At the r2SCAN level, rock-salt scandium monoantimonide shows an electronic DOS in a window of about ±0.2 eV centered on the Fermi energy of 0.144 states/eV per atom.

At the LDA level, Pt<sub>2</sub>Al<sub>3</sub> in P-3m1 shows an electronic DOS in a window of about ±0.2 eV centered on the Fermi energy of 0.169 states/eV per atom.